vapor-phase conversion of CuCl into Cu(C₂H₅)ClI via CH₃CH₂I oxidative addition; ωB97M-V on a saddle from the learned potential OrbMol-v2 (remark: not checked against measurements; DFT didn't confirm this saddle; backside and radical paths weren't searched); transition-state electronic energy relative to the separated reactants (singlet path) -38.8 kJ/mol